First-principles data

Calculations on an O atom (bonded to 1 In, 1 Ga and 2 Zn; 3.26 Å from the defect) at interstitial H (charge -1; as H on metal; nearest metals Zn at 1.5 Å, In at 2.0 Å, In at 3.3 Å, Zn at 3.6 Å and In at 3.7 Å) in non-crystalline In–Ga–Zn oxide with [In]:[Ga]:[Zn] = 1:1:2 with LAK on r²SCAN geometries (remark: such values missed their lab check; a learned potential made the glass; usually not the lowest form at this charge; includes a lasting rearrangement of the glass) yield a quadrupole coupling C_Q of ¹⁷O of 2.26 MHz.
With LAK on r²SCAN geometries, we obtain for an O atom (bonded to 2 In and 1 Zn; 3.02 Å from the defect) at interstitial H (charge -1; as a hydroxyl; nearest metals Ga at 2.5 Å, In at 2.6 Å, Zn at 2.8 Å, Zn at 2.9 Å and In at 3.1 Å) in amorphous InGaZnO4 (remark: such values missed their lab check; a learned potential made the glass; it may ionize in a larger cell; metals trap two of the electrons, and in HSE06 such forms are almost never as stable as charge +1) a quadrupole coupling C_Q of ¹⁷O of 3.90 MHz.
With DFT (r2SCAN), we obtain for an O atom (bonded to 2 Ga and 1 Zn; 3.84 Å from the defect) at an O vacancy (charge 0; the missing O was bonded to 3 Ga; nearest metals Ga at 1.4 Å, Ga at 1.6 Å, Ga at 2.3 Å, Ga at 3.4 Å and Zn at 3.4 Å) in amorphous Ga-Zn mixed oxide with a molar Ga-to-Zn ratio of 2:1 (remark: such values missed their lab check; a learned potential made the glass; the sign means little, as η is near 1) a quadrupole coupling C_Q of ¹⁷O of -4.47 MHz and a field-gradient asymmetry η of 0.95.
With LAK on r²SCAN geometries, we obtain for an O atom (bonded to 1 In, 1 Ga and 2 Zn at 1.86 to 2.43 Å) in non-crystalline In–Ga–Zn oxide with [In]:[Ga]:[Zn] = 5:1:3 (defect-free, quenched sample 1) (remark: such values missed their lab check; a learned potential made the glass) a quadrupole coupling C_Q of ¹⁷O of -2.69 MHz.
Calculations on an O atom (bonded to 4 Ga; 3.80 Å from the defect) at interstitial H (charge -1; as a hydroxyl; nearest metals Ga at 2.5 Å, Ga at 2.6 Å, Ga at 2.6 Å, Ga at 2.7 Å and Ga at 3.0 Å) in amorphous Ga2O3 with LAK on r²SCAN geometries (remark: such values missed their lab check; a learned potential made the glass; metals trap two of the electrons, and in HSE06 such forms are almost never as stable as charge +1) yield a quadrupole coupling C_Q of ¹⁷O of -1.48 MHz.
With DFT (r2SCAN), we obtain for an O atom (bonded to 2 In and 1 Ga at 1.83 to 2.14 Å) in amorphous In-Ga-Zn oxide (In:Ga:Zn = 2:2:1) (defect-free, quenched sample 5) (remark: such values missed their lab check; a learned potential made the glass; the sign means little, as η is near 1) a quadrupole coupling C_Q of ¹⁷O of 5.25 MHz and a field-gradient asymmetry η of 0.93.
Calculations on an O atom (bonded to 4 In at 2.14 to 2.34 Å) in In2O3 in the amorphous phase (defect-free, quenched sample 4) with LAK on r²SCAN geometries (remark: such values missed their lab check; a learned potential made the glass) yield a quadrupole coupling C_Q of ¹⁷O of 2.11 MHz.
With DFT (r2SCAN), we obtain for an O atom (bonded to 2 In and 1 Ga at 1.86 to 2.20 Å) in non-crystalline In–Ga–Zn oxide with [In]:[Ga]:[Zn] = 3:1:1 (defect-free, quenched sample 2) (remark: such values missed their lab check; a learned potential made the glass) a quadrupole coupling C_Q of ¹⁷O of 4.98 MHz and a field-gradient asymmetry η of 0.87.
Calculations on an O atom (bonded to 1 In and 2 Zn at 1.94 to 2.10 Å) in non-crystalline In–Ga–Zn oxide with [In]:[Ga]:[Zn] = 1:3:2 (defect-free, quenched sample 1) with r²SCAN with semicore states (remark: such values missed their lab check; a learned potential made the glass) yield a quadrupole coupling C_Q of ¹⁷O of 3.08 MHz.
With HSE06 on r²SCAN geometries, we obtain for an O atom (bonded to 2 In and 1 Ga at 1.88 to 2.24 Å) in amorphous In-Ga-Zn oxide (In:Ga:Zn = 3:2:1) (defect-free, quenched sample 1) (remark: such values missed their lab check; a learned potential made the glass) a quadrupole coupling C_Q of ¹⁷O of 5.57 MHz.
Calculations on an O atom (bonded to 2 In, 1 Ga and 1 Zn; 3.09 Å from the defect) at interstitial H (charge -1; as H on metal; nearest metals Ga at 1.8 Å, In at 1.8 Å, Zn at 2.9 Å, In at 3.0 Å and In at 3.3 Å) in non-crystalline In–Ga–Zn oxide with [In]:[Ga]:[Zn] = 3:1:2 with LAK on r²SCAN geometries (remark: such values missed their lab check; a learned potential made the glass; usually not the lowest form at this charge) yield a quadrupole coupling C_Q of ¹⁷O of -1.41 MHz.
With HSE06 on r²SCAN geometries, we obtain for an O atom (bonded to 2 Ga and 1 Zn; 2.57 Å from the defect) at an O vacancy (charge +2; the missing O was bonded to 2 Ga and 1 Zn; nearest metals Zn at 2.2 Å, Ga at 2.3 Å, Ga at 2.6 Å, Zn at 3.3 Å and Zn at 3.5 Å) in amorphous In-Ga-Zn oxide (In:Ga:Zn = 1:2:1) (remark: such values missed their lab check; a learned potential made the glass) a quadrupole coupling C_Q of ¹⁷O of 6.14 MHz.
Calculations on an O atom (bonded to 2 In, 1 Ga and 1 Zn; to 3 In and 1 Ga without the defect; 2.75 Å from the defect) at interstitial H (charge -1; as a hydroxyl; nearest metals Zn at 2.4 Å, Ga at 2.5 Å, In at 2.7 Å, In at 2.7 Å and In at 2.7 Å) in non-crystalline In–Ga–Zn oxide with [In]:[Ga]:[Zn] = 2:1:3 with HSE06 on r²SCAN geometries (remark: such values missed their lab check; a learned potential made the glass; metals trap two of the electrons, and in HSE06 such forms are almost never as stable as charge +1; includes a lasting rearrangement of the glass) yield a quadrupole coupling C_Q of ¹⁷O of 4.27 MHz.
Calculations on an O atom (bonded to 1 Ga and 3 Zn at 1.86 to 2.03 Å) in non-crystalline In–Ga–Zn oxide with [In]:[Ga]:[Zn] = 1:1:4 (defect-free, quenched sample 3) with DFT (r2SCAN) (remark: such values missed their lab check; a learned potential made the glass) yield a quadrupole coupling C_Q of ¹⁷O of -2.65 MHz and a field-gradient asymmetry η of 0.88.
With DFT (r2SCAN), we obtain for an O atom (bonded to 3 In; 2.50 Å from the defect) at an O vacancy holding two H (charge 0; as two H on metals; the missing O was bonded to 1 In and 2 Ga; nearest metals Ga at 1.9 Å, Ga at 2.0 Å, In at 2.3 Å, In at 3.2 Å and Ga at 3.2 Å) in amorphous In-Ga mixed oxide with a molar In-to-Ga ratio of 3:1 (remark: such values missed their lab check; a learned potential made the glass) a quadrupole coupling C_Q of ¹⁷O of 5.86 MHz and a field-gradient asymmetry η of 0.44.
With HSE06 on r²SCAN geometries, we obtain for an O atom (bonded to 2 In and 2 Zn; 2.96 Å from the defect) at an O vacancy (charge 0; the missing O was bonded to 1 In and 3 Zn; nearest metals In at 1.5 Å, Zn at 1.8 Å, Zn at 1.9 Å, Zn at 2.6 Å and Zn at 3.0 Å) in non-crystalline In–Ga–Zn oxide with [In]:[Ga]:[Zn] = 5:1:6 (remark: such values missed their lab check; a learned potential made the glass) a quadrupole coupling C_Q of ¹⁷O of -3.08 MHz.
With HSE06 on r²SCAN geometries, we obtain for an O atom (bonded to 2 Ga and 1 Zn; 3.09 Å from the defect) at an O vacancy (charge 0; the missing O was bonded to 1 Ga and 2 Zn; nearest metals Zn at 1.4 Å, Ga at 1.5 Å, Zn at 2.2 Å, Ga at 3.2 Å and Ga at 3.5 Å) in amorphous Ga-Zn oxide (Ga:Zn = 1:2) (remark: such values missed their lab check; a learned potential made the glass) a quadrupole coupling C_Q of ¹⁷O of 4.21 MHz.
With DFT (r2SCAN), we obtain for an O atom (bonded to 1 In, 1 Ga and 1 Zn at 1.82 to 2.09 Å) in amorphous In-Ga-Zn oxide (In:Ga:Zn = 1:3:6) (defect-free, quenched sample 4) (remark: such values missed their lab check; a learned potential made the glass) a quadrupole coupling C_Q of ¹⁷O of 4.86 MHz and a field-gradient asymmetry η of 0.48.
With DFT (r2SCAN), we obtain for an O atom (bonded to 1 In, 1 Ga and 2 Zn; 2.67 Å from the defect) at an O vacancy holding one H (charge +1; as H on metal; the missing O was bonded to 2 In and 1 Ga; nearest metals In at 2.1 Å, In at 2.4 Å, Zn at 2.6 Å, Ga at 2.7 Å and Zn at 3.1 Å) in amorphous In-Ga-Zn oxide (In:Ga:Zn = 2:1:1) (remark: such values missed their lab check; a learned potential made the glass; the sign means little, as η is near 1) a quadrupole coupling C_Q of ¹⁷O of -0.82 MHz and a field-gradient asymmetry η of 0.93.
With DFT (r2SCAN), we obtain for an O atom (bonded to 2 In and 2 Zn; 3.76 Å from the defect) at an O vacancy holding two H (charge +2; as one H on metal and a hydroxyl; the missing O was bonded to 3 In and 1 Zn; nearest metals In at 2.0 Å, Zn at 2.1 Å, In at 2.3 Å, In at 2.7 Å and Ga at 3.1 Å) in non-crystalline In–Ga–Zn oxide with [In]:[Ga]:[Zn] = 4:2:3 (remark: such values missed their lab check; a learned potential made the glass) a quadrupole coupling C_Q of ¹⁷O of -2.75 MHz and a field-gradient asymmetry η of 0.35.
Calculations on an O atom (bonded to 2 In and 1 Ga; 2.38 Å from the defect) at interstitial H (charge -1; as H on metal; nearest metals In at 1.8 Å, In at 2.0 Å, Ga at 2.8 Å, In at 3.0 Å and In at 3.6 Å) in amorphous In-Ga mixed oxide with a molar In-to-Ga ratio of 1:2 with HSE06 on r²SCAN geometries (remark: such values missed their lab check; a learned potential made the glass; usually not the lowest form at this charge; includes a lasting rearrangement of the glass) yield a quadrupole coupling C_Q of ¹⁷O of 6.88 MHz.
Calculations on an O atom (bonded to 3 In; 2.93 Å from the defect) at interstitial H (charge -1; as a hydroxyl; nearest metals In at 2.6 Å, Zn at 2.6 Å, In at 2.7 Å, In at 2.8 Å and Zn at 2.9 Å) in amorphous In-Ga-Zn oxide (In:Ga:Zn = 10:1:1) with LAK on r²SCAN geometries (remark: such values missed their lab check; a learned potential made the glass; it may ionize in a larger cell; metals trap two of the electrons, and in HSE06 such forms are almost never as stable as charge +1; the sign means little, as η is near 1) yield a quadrupole coupling C_Q of ¹⁷O of 2.91 MHz.
Calculations on an O atom (bonded to 1 In and 2 Ga; 3.01 Å from the defect) at an O vacancy holding one H (charge -1; as H on metal; the missing O was bonded to 1 In and 2 Ga; nearest metals Ga at 1.4 Å, In at 1.9 Å, Ga at 2.1 Å, In at 3.4 Å and Ga at 3.5 Å) in amorphous In-Ga-Zn oxide (In:Ga:Zn = 1:4:1) with DFT (r2SCAN) (remark: such values missed their lab check; a learned potential made the glass; metals trap two of the electrons, and in HSE06 such forms are almost never as stable as charge +1) yield a quadrupole coupling C_Q of ¹⁷O of 4.31 MHz and a field-gradient asymmetry η of 0.70.
With DFT (r2SCAN), we obtain for an O atom (bonded to 2 In and 2 Zn; 3.27 Å from the defect) at interstitial H (charge -1; as a hydroxyl; nearest metals Zn at 2.4 Å, In at 2.5 Å, Zn at 2.7 Å, Zn at 2.7 Å and In at 2.9 Å) in non-crystalline In–Ga–Zn oxide with [In]:[Ga]:[Zn] = 2:1:2 (remark: such values missed their lab check; a learned potential made the glass; metals trap two of the electrons, and in HSE06 such forms are almost never as stable as charge +1; includes a lasting rearrangement of the glass) a quadrupole coupling C_Q of ¹⁷O of 1.43 MHz and a field-gradient asymmetry η of 0.20.